DFT results

With DFT-PBEsol, we obtain for LiPSe$_4$Zn [I$\bar{4}$, no. 82] a harmonic mean of the directional hole effective masses of 0.707 m_e, a G$_{VRH}$ of 11.45 GPa, an isotropic Young's modulus in the Voigt–Reuss–Hill (VRH) scheme of 29.97 GPa, a c$_{11}$ of 41.55 GPa and a c$_{12}$ of 13.53 GPa.
With DFT-PBE, we obtain for ordered Y$_2$Mg$_{0.5}$Zn$_{0.5}$Se$_4$ [F$\bar{4}$3m, no. 216] (at 2 GPa) a harmonic mean of the directional hole effective masses of 0.407 m_e.